ωB97M-V/C-PCM//B3LYP-D4 gives Si–N bond cleavage by HF$_2$⁻ at SiF$_2$-NH in the SiF$_2$NH(SiH$_2$NH) ring (silicon nitride cluster model) in aqueous solution (3 further explicit waters, etchant at 1 mol/L, associative path) (remark: this method missed its lab check) a Gibbs energy of the product complex relative to the separated reactants (25 °C) of -153.6 kJ/mol. ωB97M-V/C-PCM//B3LYP-D4 predicts that the aqueous cleavage of the Si-N bond of SiF3-N(CH3)2 (a cluster model of SiCN) by water (3 further explicit waters, in pure water, associative path) (remark: this method missed its lab check) has a Gibbs energy of the product complex relative to the separated reactants (25 °C) of -97.2 kJ/mol. ωB97M-V/C-PCM//B3LYP-D4 predicts that the aqueous cleavage of the Si-N bond of SiCl(OH)2-NHSiH3 (a cluster model of nitride with leftover Cl) by H2PO4⁻ (3 further explicit waters, etchant at 1 mol/L, associative path) (remark: this method missed its lab check) has a Gibbs energy of the product complex relative to the separated reactants (25 °C) of -28.4 kJ/mol. LC-ωPBE-D3(BJ)/SMD//B3LYP-D4 gives aqueous-phase scission of the tungsten–oxygen bond in WO$_2$(OH)-OWO$_2$OH (a molecular model for WO$_3$) by the OH⁻ ion (3 further explicit waters, etchant at 1 mol/L, hydrolysis) (remark: this method missed its lab check; includes the metal's uptake of water; the metal may hold too few waters; forms with a further bridge, which can be much lower, were left out) a Gibbs energy of the product complex relative to the separated reactants (25 °C) of -91.9 kJ/mol. LC-ωPBE-D3(BJ)/SMD//B3LYP-D4 predicts that water-induced Si-C bond scission in the SiF$_3$-CH(SiH$_3$)$_2$ cluster model of SiC or SiCO in aqueous solution (3 further explicit waters, in pure water, associative path) (remark: this method missed its lab check; a structure keeps a stray imaginary mode) has a Gibbs energy of the product complex relative to the separated reactants (25 °C) of -56.6 kJ/mol. r2SCAN-D4/SMD//B3LYP-D4 gives the aqueous cleavage of the Si-Sb bond of SiF3-SbH2 (a cluster model of antimony-doped silicon) by HF (3 further explicit waters, etchant at 1 mol/L, associative path) (remark: this method missed its lab check) a Gibbs energy of the product complex relative to the separated reactants (25 °C) of -73.7 kJ/mol. r2SCAN-D4/SMD//B3LYP-D4 predicts that the Si-Si bond-breaking attack of NH$_2$O⁻(aq) on the SiH$_2$(OH)-SiH$_3$ cluster model of silicon (3 further explicit waters, etchant at 1 mol/L, associative path) (remark: this method missed its lab check) has a Gibbs energy of the product complex relative to the separated reactants (25 °C) of -100.4 kJ/mol. ωB97M-V/SMD//B3LYP-D4 predicts that the rupture of the Sn–N bond of SnF$_3$-NHSn(OH)$_3$ (a molecular model of the oxidised surface of tin nitride) by the HF$_2$⁻ anion in water (3 further explicit waters, etchant at 1 mol/L, a path on which the metal first binds the new group) (remark: this method missed its lab check; includes the metal's uptake of water; the metal may hold too few waters; forms with a further bridge, which can be much lower, were left out) has a Gibbs energy of the product complex relative to the separated reactants (25 °C) of -254.1 kJ/mol. ωB97M-V/SMD//B3LYP-D4 predicts that aqueous Si–Si hydrolysis of the silicon model cluster Si(OH)$_3$–SiF$_3$ (3 further explicit waters, in pure water, associative path) (remark: this method missed its lab check) has a Gibbs energy of the product complex relative to the separated reactants (25 °C) of -112.3 kJ/mol. PBE0-D3(BJ)/SMD//B3LYP-D4 predicts that H3PO4-assisted hydrolysis of the Si–N bond in the silicon nitride cluster model SiF3-NHSi(OH)3 in aqueous solution (with 3 extra explicit water molecules and 1 M etchant, via an associative route) (remark: this method missed its lab check) has a Gibbs energy of the product complex relative to the separated reactants (25 °C) of -44.2 kJ/mol. PBE0-D3(BJ)/SMD//B3LYP-D4 predicts that Ti–O bond cleavage in Ti(OH)$_2$F-OTi(OH)$_3$ (a cluster model of TiO$_2$) by F⁻ in aqueous solution (3 further explicit waters, etchant at 1 mol/L, a path on which the metal first binds the new group) (remark: this method missed its lab check; includes the metal's uptake of water; the metal may hold too few waters; forms with a further bridge, which can be much lower, were left out) has a Gibbs energy of the product complex relative to the separated reactants (25 °C) of 6.9 kJ/mol. ωB97M-V/C-PCM//B3LYP-D4 predicts that HBr-mediated Ga–Sb bond scission in the GaSb model cluster Ga(OH)$_2$(H$_2$O)-SbH$_2$ in water (3 further explicit waters, etchant at 1 mol/L, its parts already together, a path on which the metal first binds the new group) (remark: this method missed its lab check; includes the metal's uptake of water; the metal may hold too few waters) has a Gibbs energy of the product complex relative to the separated reactants (25 °C) of -18.2 kJ/mol. PBE0-D3(BJ)/SMD//B3LYP-D4 gives the B(NH$_2$)(OH)–NHB(NH$_2$)$_2$ cluster model of boron nitride with its B–N bond cleaved by HF in aqueous solution (3 further explicit waters, etchant at 1 mol/L, associative path) (remark: this method missed its lab check) a Gibbs energy of the product complex relative to the separated reactants (25 °C) of -56.1 kJ/mol. PBE0-D3(BJ)/SMD//B3LYP-D4 gives Si–N bond cleavage in the silicon oxynitride cluster model Si(OSiH$_3$)$_3$-NHSiH$_3$ by H$_2$F$_3$⁻ in aqueous solution (3 further explicit waters, etchant at 1 mol/L, associative path) (remark: this method missed its lab check) a Gibbs energy of the product complex relative to the separated reactants (25 °C) of -6.9 kJ/mol. PBE0-D3(BJ)/SMD//B3LYP-D4 gives the NH$_3$-assisted Ge-Si hydrolysis step in aqueous etching of SiGe (modeled by the Ge(OH)$_3$-SiH$_3$ cluster) (3 further explicit waters, etchant at 1 mol/L, associative path) (remark: this method missed its lab check) a Gibbs energy of the product complex relative to the separated reactants (25 °C) of 20.0 kJ/mol. LC-ωPBE-D3(BJ)/SMD//B3LYP-D4 predicts that Si(NH$_2$)(OH)$_2$-NHSiH$_3$ + HO$_2$⁻ (O-O intact) in aqueous solution, Si-N bond cleavage (silicon nitride cluster model) (3 further explicit waters, etchant at 1 mol/L, associative path) (remark: this method missed its lab check) has a Gibbs energy of the product complex relative to the separated reactants (25 °C) of -18.1 kJ/mol. PBE0-D3(BJ)/SMD//B3LYP-D4 predicts that aqueous Si-N bond scission in Si(OH)$_3$-NHSi(NH$_2$)$_3$ (a cluster representing silicon nitride) by HF in the presence of H$_3$O⁺ (3 further explicit waters, etchant at 1 mol/L, its parts already together, associative path) (remark: this method missed its lab check) has a Gibbs energy of the product complex relative to the separated reactants (25 °C) of -86.9 kJ/mol. PBE0-D3(BJ)/SMD//B3LYP-D4 gives the aqueous cleavage of the Si-N bond of Si(OH)3-NHSi(OH)3 (a cluster model of silicon nitride) by F⁻ with NH4⁺ (3 further explicit waters, etchant at 1 mol/L, its parts already together, associative path) (remark: this method missed its lab check) a Gibbs energy of the product complex relative to the separated reactants (25 °C) of -27.6 kJ/mol. ωB97M-V/SMD//B3LYP-D4 predicts that breaking of the Si-Si bond in SiH$_2$(NH$_2$)-SiH$_3$ by HF in water (silicon-rich nitride modelled as a cluster) (3 further explicit waters, etchant at 1 mol/L, associative path) (remark: this method missed its lab check) has a Gibbs energy of the product complex relative to the separated reactants (25 °C) of -147.9 kJ/mol. LC-ωPBE-D3(BJ)/SMD//B3LYP-D4 gives Si-F hydrolysis (aq., HF-assisted, Si(SiH$_3$)$_3$-F cluster for post-halogen-etch Si) (3 further explicit waters, etchant at 1 mol/L, associative path) (remark: this method missed its lab check) a Gibbs energy of the product complex relative to the separated reactants (25 °C) of 32.1 kJ/mol. LC-ωPBE-D3(BJ)/SMD//B3LYP-D4 gives the aqueous cleavage of the Si-O bond of Si(CH(CH3)2)(OH)2-OSiH3 (a cluster model of a low-k film or a silane's monolayer) by water (helped by H3PO4) (3 further explicit waters, etchant at 1 mol/L, associative path) (remark: this method missed its lab check) a Gibbs energy of the product complex relative to the separated reactants (25 °C) of 38.7 kJ/mol. LC-ωPBE-D3(BJ)/SMD//B3LYP-D4 gives the breaking of the silicon–silicon bond in SiF$_3$-SiH$_3$ (a molecular model of silicon) by the F⁻ anion with the NH$_4$⁺ cation in water (3 further explicit waters, etchant at 1 mol/L, its parts already together, associative path) (remark: this method missed its lab check) a Gibbs energy of the product complex relative to the separated reactants (25 °C) of -118.0 kJ/mol. r2SCAN-D4/SMD//B3LYP-D4 gives cleavage of SiH(NH$_2$)$_2$-H at its Si-H bond by the OH⁻ anion in water, a cluster model of hydrogen-rich nitride or polysilazane (3 further explicit waters, etchant at 1 mol/L, associative path) (remark: this method missed its lab check) a Gibbs energy of the product complex relative to the separated reactants (25 °C) of -83.0 kJ/mol. LC-ωPBE-D3(BJ)/SMD//B3LYP-D4 gives the aqueous cleavage of the Zr-O bond of Zr(OH)3-OZr(OH)3 (a cluster model of ZrO2) by HF2⁻ (6 further explicit waters, etchant at 1 mol/L, a path on which the metal first binds the new group) (remark: this method missed its lab check; includes the metal's uptake of water; the metal may hold too few waters; forms with a further bridge, which can be much lower, were left out) a Gibbs energy of the product complex relative to the separated reactants (25 °C) of -132.6 kJ/mol.